First-principles data

| Compound | Space group | System | Method | Result |
|---|---|---|---|---|
| Co3 Ni1 Te8 | P-3m1, no. 164 | - | r2SCAN meta-GGA | net magnetic moment μ 0.00 μ_B/atom |
| Mn1 Ni1 O2 | P3m1, no. 156 | - | r2SCAN meta-GGA | V/N 10.7 Å³ per atom |
| O7 Si2 Te1 | R-3, no. 148 | no spin | r²SCAN+rVV10 | enthalpy of formation -2.21 eV per atom |
| F6 In1 Rh1 | R-3, no. 148 | - | the RPA on formation and cohesion (on r²SCAN's orbitals) | E_coh (RPA) 3.70 eV per atom |